Formula	Case	Theory	Remark	Reaction enthalpy ΔH at T = 298 K [eV]
reaction MoO2(acac)2(g) + 11/3 O3(g) → Mo(s) + 10 CO(g) + 7 H2O(g)	acac: acetylacetonate	ωB97M-V with measured sublimation enthalpies	this method missed its lab check	-23.10
the reaction RhCp(CO)2(g) + 29/2 O3(g) → Rh(s) + 7 CO2(g) + 29/2 O2(g) + 5/2 H2O(g)	-	CCSD(T) with measured sublimation enthalpies	-	-55.58
the reaction TiF4(g) + 3 Si2H6(g) → TiSi2(s) + SiF4(g) + 3 H2(g) + 3 SiH4(g)	-	ωB97M(2) with measured sublimation enthalpies and rev-vdW-DF2's formation energy of the solid	the same calculation in ωB97M-V missed its lab check	-2.89
reaction 2 Ni(acac)2(g) + 13/2 [AlH(CH3)2]2(g) → Ni2Al3(s) + 4 Al(acac)(CH3)2(g) + 6 Al(CH3)3(g) + 13/2 H2(g)	acac: acetylacetonate	ωB97M(2) with measured sublimation enthalpies and rev-vdW-DF2's formation energy of the solid	the same calculation in ωB97M-V missed its lab check	-7.31